With DFT-LDA, we obtain for Co incorporated on the Ru sublattice in RuAl₆ (space group Cmcm) (sublattice concentration 1/4) a density of states within about 0.4 eV of the Fermi energy of 0.319 states/eV per atom.
With HSE, we obtain for Fe incorporated on the Mn sublattice in TiVCrMn (space group P4mm) (sublattice concentration 1/8) a density of states within about 0.4 eV of the Fermi energy of 0.785 states/eV per atom.
Calculations on Hf incorporated on the Mo sublattice (next to 2 Mo and 6 V) in V₃Mo₄ (space group R3̄) (sublattice concentration 1/16) with HSE yield a density of states within about 0.4 eV of the Fermi energy of 0.627 states/eV per atom.
Calculations on Au incorporated on the Ag sublattice in AgInGa₂ (space group P4/mmm) (sublattice concentration 1/8) with DFT-LDA yield a density of states within about 0.4 eV of the Fermi energy of 0.357 states/eV per atom.
Calculations on Au₁₂CuIn₃ (space group Amm2) with HISS yield a density of states within about 0.4 eV of the Fermi energy of 0.238 states/eV per atom.
With HSE, we obtain for Rh5PtAl6 (space group C2/m) a density of states within about 0.4 eV of the Fermi energy of 0.238 states/eV per atom.
Calculations on a neutral P vacancy defect (site 4 of 4) in Cu₄GaP₁₀ (space group R3m) (30-atom supercell) with HSE yield a density of states within about 0.4 eV of the Fermi energy of 0.202 states/eV per atom.
With HSE, we obtain for Mo incorporated on the Nb sublattice (site 2 of 2) in HfNb₂V₃N₆ (space group P3m1) (sublattice concentration 1/8) a density of states within about 0.4 eV of the Fermi energy of 0.199 states/eV per atom.
With DFT-LDA, we obtain for Zn incorporated on the Mg sublattice in MgLaNi₂P₂ (space group P3̄m1) (sublattice concentration 1/4) a density of states within about 0.4 eV of the Fermi energy of 0.466 states/eV per atom.
Calculations on Si incorporated on the Mo sublattice in MoAs₂ (space group C2/m) (sublattice concentration 1/12) with r²SCAN yield a density of states within about 0.4 eV of the Fermi energy of 0.385 states/eV per atom.
With GGA-PBEsol, we obtain for a neutral H interstitial defect in BaCoO₂ (space group P3₁21) (36-atom supercell) a density of states within about 0.4 eV of the Fermi energy of 0.557 states/eV per atom, a spin polarization near EF of -83.17 %, a total spin magnetic moment of the cell of 26 μ_B and a maximum local spin moment of 2.344 μ_B.
With HSE, we obtain for Hf substituting for Yb in YbH2O2Cl (space group P21/m) (25% Hf) a density of states within about 0.4 eV of the Fermi energy of 0.284 states/eV per atom.